DFT results

## methylated amorphous SiO2 with 2.8 Si-CH3/nm² and 1.4 OH/nm² (model of SiOCH), tricarbonyl(2,3-dimethylbutadiene)ruthenium adsorbed on a full inhibitor layer of bis(dimethylamino)dimethylsilane (bound by SiMe2(NMe2)2 + H* → SiC4H12N* + C2H7N; 0.7 per nm²), cell footprint 1.45 nm², gas pressure set to 10 Pa
transition-state theory on HSE06-D3(BJ)//r²SCAN+rVV10 results
remark: not checked against measurements; one patch of a glass that a learned potential made; the slab may have a lower form; with estimated vibrations
base-10 logarithm of the equilibrium fractional coverage of the intact adsorbate at 250 °C, without reactions: -9.0

## a-Si3N4 with 4.3 NH2/nm² and 4.3 NH/nm², tetrakis(dimethylamido)titanium adsorbed, cell footprint 1.16 nm², gas pressure set to 10 Pa
transition-state theory on ωB97M-V//r²SCAN+rVV10 results
remark: not checked against measurements; one patch of a glass that a learned potential made; the slab has a lower form
base-10 logarithm of the equilibrium fractional coverage of the intact adsorbate at 250 °C, without reactions: -5.5

## bare Ru(0001), tetrakis(dimethylamido)hafnium adsorbed on a full inhibitor layer of 2,2,6,6-tetramethyl-3,5-heptanedione (enol) (bound by Hthd → C11H19O2* + ½ H2; 1.9 per nm²), less one molecule per cell,, 1.57 nm² cell, gas at 10 Pa
transition-state theory on rev-vdW-DF2//r²SCAN+rVV10 results
remark: not checked against measurements; with estimated vibrations
base-10 logarithm of the equilibrium fractional coverage of the intact adsorbate at 250 °C, without reactions: -9.8

## a-Al2O3 (7.2 OH/nm²) bearing O-MoOCl3* from O-H* + MoOCl4 → O-MoOCl3* + HCl, H2 adsorbed, cell footprint 1.11 nm², gas pressure set to 10 Pa
transition-state theory on optB88-vdW//r²SCAN+rVV10 results
remark: not checked against measurements; one patch of a glass that a learned potential made; the slab has a lower form
base-10 logarithm of the equilibrium fractional coverage of the intact adsorbate at 250 °C, without reactions: -8.1

## clean TiN(100), bis(cyclopentadienyl)ruthenium adsorbed on a full inhibitor layer of aniline (bound by aniline → C6H6N* + ½ H2; 4.5 per nm²), cell footprint 1.78 nm², gas pressure set to 10 Pa
transition-state theory on optB88-vdW//r²SCAN+rVV10 results
remark: not checked against measurements; its electronic state is in doubt; with estimated vibrations
base-10 logarithm of the equilibrium fractional coverage of the intact adsorbate at 250 °C, without reactions: -6.8

## bare tungsten(110), bis(cyclopentadienyl)dimethylhafnium adsorbed on a full inhibitor layer of acetic acid (bound by AcOH → C2H3O2* + ½ H2; 7.4 per nm²), less one molecule per cell,, cell footprint 1.48 nm², gas pressure set to 10 Pa
transition-state theory on r²SCAN+rVV10 results
remark: not checked against measurements; with estimated vibrations
base-10 logarithm of the equilibrium fractional coverage of the intact adsorbate at 250 °C, without reactions: -10.1

## bare molybdenum(110), MoOF4 adsorbed on a full inhibitor layer of (dimethylamino)trimethylsilane (bound by SiMe3(NMe2) → SiC5H14N* + ½ H2; 2.0 per nm²), cell footprint 1.54 nm², gas pressure set to 10 Pa
transition-state theory on r²SCAN+rVV10 results
remark: not checked against measurements; the inhibitors move aside, over an unknown barrier; with estimated vibrations
base-10 logarithm of the equilibrium fractional coverage of the intact adsorbate at 400 °C, without reactions: 0.0

## amorphous HfO2 with 6.7 OH per 100 Å² of surface, trichloro(cyclopentadienyl)hafnium adsorbed on a full inhibitor layer of (dimethylamino)trimethylsilane (bound by SiMe3(NMe2) + H* → SiC3H9* + C2H7N; 2.5 per nm²), less one molecule per cell,, cell footprint 1.19 nm², gas pressure set to 10 Pa
transition-state theory on rev-vdW-DF2//r²SCAN+rVV10 results
remark: not checked against measurements; one patch of a glass that a learned potential made; with estimated vibrations
base-10 logarithm of the equilibrium fractional coverage of the intact adsorbate at 250 °C, without reactions: -6.4

## bare copper(111), tetrakis(ethylmethylamido)hafnium adsorbed on a full inhibitor layer of pyridine (bound by pyridine → C5H4N* + ½ H2; 4.7 per nm²), less one molecule per cell,, cell footprint 1.48 nm², gas pressure set to 10 Pa
transition-state theory on r²SCAN+rVV10 results
remark: not checked against measurements; with estimated vibrations
base-10 logarithm of the equilibrium fractional coverage of the intact adsorbate at 250 °C, without reactions: -6.5